Simulation summary

DFT (r2SCAN) predicts that ThCu2Si2 (I4/mmm) has a resistivity × MFP, worst axis of 28.4 ×10⁻¹⁶ Ω m².

DFT (r2SCAN) gives Ag6 Au6 Ca1 (Immm) a bandgap calculated with spin–orbit coupling (SOC) of 0.00 eV.

hybrid DFT (HSE06) gives Eu2 Li1 O6 Ru1 (P21/c) a calculated band gap Eg of 2.52 eV.

DFT (r2SCAN) predicts that Ag1 Sn2 Zr1 (P4/nmm) has a resistivity × MFP, worst axis of 22.6 ×10⁻¹⁶ Ω m².

DFT (r2SCAN) gives Pd4 Pt4 W1 (I4/mmm) a resistivity × MFP, worst axis of 10.7 ×10⁻¹⁶ Ω m².

DFT (r2SCAN) predicts that Au2 In2 Ni1 Pd1 Zr2 (P-4m2) has a 4d-projected electron count per Zr site in the occupied bands of 3.1, a DOS-weighted average of E − EF over occupied Zr 4d states of -2.64 eV, a 3d-projected electron count per Ni site in the occupied bands of 8.9, a DOS-weighted average of E − EF over occupied Ni 3d states of -1.52 eV, a 4d-projected electron count per Pd site in the occupied bands of 9.3 and a DOS-weighted average of E − EF over occupied Pd 4d states of -3.19 eV.

DFT (r2SCAN) predicts that Pr3 Pt2 (R-3) has a plasma frequency ωp of 2.09 eV, a root mean square (RMS) electron velocity on the Fermi surface of 2.21 ×10⁵ m/s, a figure of merit ρ0λ of 27.3 ×10⁻¹⁶ Ω m², a plasma frequency along the direction where it is lowest of 2.07 eV, a Drude plasma energy (maximum over directions) of 2.10 eV and a product of resistivity and electron mean free path along the most favourable axis of 27.0 ×10⁻¹⁶ Ω m².

r2SCAN+rVV10 predicts that C12H13NO3RuSi (P-1) has a 3p-projected electron count per Si site in the occupied bands of 1.6, a DOS-weighted average of E − E_VBM over occupied Si 3p states of -3.49 eV, a 2p-projected electron count per C site in the occupied bands of 2.9, a DOS-weighted average of E − E_VBM over occupied C 2p states of -4.99 eV, a 2p-projected electron count per O site in the occupied bands of 4.4 and a DOS-weighted average of E − E_VBM over occupied O 2p states of -6.52 eV.